| Formula | Symmetry | Case | Theory | Remark | CBM effective mass [m₀] |
|---|---|---|---|---|---|
| CO2 | Pbcn | at 3 GPa | rVV10 | - | 0.75 |
| B3 BeS | - | - | PBEsol | - | 0.36 |
| Ca3SeTe2 | P-3m1 | - | rSCAN | - | 0.38 |
| Mo3S4Se2 | Cm | - | r2SCAN+D3(BJ) | doubtful | 0.65 |
| Al2O5Ti | Pnnm | - | r2SCAN | - | 2.22 |
| C2N2Se2Sn | P-1 | - | LDA | - | 1.23 |
| Hg2MgTe6Zn3 | Pmm2 | under 1 GPa pressure | GLLB-SC | - | 0.08 |
| I3OTa | C2/m | - | r2SCAN+D3(BJ) | doubtful | 4.15 |
| 1T-Lu2CCl2 | P-3m1 | - | HSE06+D3(BJ) | - | 0.42 |
| HgMg2S4Zn | I-42m | [100], [001] shear strain component = +0.75% | r2SCAN | - | 0.22 |
| C4H5N3O5 | P-1 | -3.6% biaxial strain in the (001) plane, other dimensions held | r2SCAN+D3(BJ) | doubtful | 6.73 |
| Cd4GeO8Si | P2/m | +2.4% biaxial strain parallel to (010) | GLLB-SC | - | 0.22 |
| Al2AsGa3P4 | R3m | (0001)-plane biaxial strain: +1.5%, cell clamped out of plane | MS1 | doubtful | 0.38 |
| GaInMgO4 | R3m | -0.8% biaxial strain parallel to (0001) | LDA | - | 0.26 |
| Ge3TeSeS4 | - | sheet, on the lattice of Sn3TeSeS4 | rSCAN | doubtful | 0.35 |
| C6H6N2O2S | P-1 | - | LDA | - | 2.47 |
| Cs2KRbS6 | Cm | - | r2SCAN | - | 0.71 |
| Sr2Zr3O8 | C2/m | - | r2SCAN | - | 1.29 |
| Mg6TiO8 | Fm-3m | - | PBEsol | doubtful | 2.74 |
| MgZn6Se5Te2 | R3m | +1.6% biaxial strain in the (0001) plane, other dimensions held | r2SCAN | - | 0.12 |
| C8H12P4 | P-1 | - | SCAN+rVV10 | doubtful | 2.32 |
| Ag2S4SiZn | Pc | under 1.5 GPa pressure | HSE06 | - | 0.23 |
| Al2AsP | Pmn21 | uniaxial strain ∥ [010]: -2.4% | HSE06 | - | 0.32 |
| GaKS4Sn | I-4 | - | SCAN | - | 0.48 |
| C8O4Te2 | Pca21 | - | r2SCAN+D3(BJ) | - | 2.10 |
| Cd2NiC10N4O8H14Cl4 | P-1 | - | r2SCAN+rVV10 | doubtful | 5.25 |
| ZnGaF5 | Immm | -3% uniaxial strain along [100] | PBEsol | - | 0.42 |
| InK2O4Sc | P-6m2 | -1% biaxial strain parallel to (0001) | r2SCAN | - | 0.51 |
| MoSeTe | P63mc | - | r2SCAN+D3(BJ) | - | 0.55 |
| CS2 | Pbcn | - | BEEF-vdW | doubtful | 1.97 |
| orthorhombic AgCNS | - | - | rSCAN | - | 0.81 |
| C26H12F6N2S4 | P-1 | - | TASK | doubtful | 6.86 |